Crystal	Symmetry	Case	Theory	Remark	Workfunction [eV]
MoCr2	P6_3/mmc	(10-10) slab, 12.4 Å thick film	TM	-	4.5
Sc6Sb3AsSe2	C2/m	(010) surface, 11.8 Å film	TASK	-	3.2
In2Sb2S3Te3	Pm	two-dimensional crystal, thickness 1 layer	DFT-LDA	doubtful	5.4
Y2Ni2Sn	-	film, in (100) orientation,, around 7 Å in thickness, indices relative to the ordered structure's axes, outermost Ni exchanged for Cu	DFT (PBEsol)	-	3.2